DFT results

* monoclinic Lu$_2$MgSnO$_6$ [P2$_1$/c, no. 14]: an optimally tuned hybrid with spin-orbit coupling calculated band gap 6.6 eV